Calculated properties

## Ag3LaSb2 [P-3m1], shear strain of +1.12% between the [1-100] and [11-20] directions
DFT-HSE06 results
remark: doubtful: the gap is so narrow that the bands may be crossed or inverted
computed smallest direct gap: 0.753 eV

## In3Gd2Ce [P4/mmm]
DFT-HSE06 results
density of states within about 0.2 eV of the Fermi level: 0.543 states/eV per atom
spin polarisation near the Fermi level: 33.39 %
largest spin moment on one atom: 7.371 μB

## Ge2Si [I4/mcm]
RPA@r²SCAN results
formation energy: 0.60 eV per atom

## bcc Ar [Im-3m]
HSEsol results
computed smallest direct gap: 10.14 eV
measured: Ar (fcc, Fm-3m): band gap 14.19 eV

## Al2ScLaO6 [P-3m1], +1.5% [11-20] uniaxial strain
PBE0 results
computed smallest direct gap: 6.100 eV
median energy of the optical transitions: 11.85 eV

## Hg2Mn2STe3 [Pmmm]
optB88-vdW results
remark: doubtful: it includes the strain energy of another functional's geometry
formation energy: 0.00 eV per atom

## CuSnBaSe3 [P2_1/m], under biaxial strain of -1% in the (010) plane
DFT-r2SCAN results
lattice constant a: 8.820 Å
lattice constant b: 4.221 Å
lattice constant c: 8.984 Å
density: 5.744 g/cm³
mean distance to the nearest neighbour: 2.704 Å
shortest distance from Se to its first shell of neighbours: 2.415 Å

## Ru4CrV5 [P4/mmm]
DFT-HSE06 results
bulk modulus: 281 GPa